Simulation summary

With DFT-LDA, we obtain for GeSi3 (space group I-42d) (+1.5% uniaxial strain along [100]) a volume of 20.5 Å^3/atom. Calculations on Mg3Al (space group Fmmm, no. 69) with EAM (force field) yield a volume of 21.0 Å^3/atom.